Simulation summary

formula	system	functional	remark	⁷¹Ga quadrupole coupling C_Q (eQV_zz/h) [MHz]
amorphous InGaZnO4 of low density (4.75 g/cm³)	Ga atom (bonded to 4 O; 3.88 Å from the defect) at an O vacancy (charge 0; the missing O was bonded to 1 In, 2 Ga and 1 Zn; nearest metals Ga at 1.6 Å, In at 2.1 Å, Ga at 2.2 Å, Zn at 2.5 Å and Ga at 2.9 Å)	HSE06 on r2SCAN geometries	such values missed their lab check; a learned potential made the glass	9.0